Calculated properties

Compound & Symmetry & Method & DOS within ~0.2 eV of E$_{F}$ [states/eV per atom] \\
\hline
Ir1 Ni2 Pd1 Si4 & Pm, monoclinic & DFT-PBEsol & 0.245 \\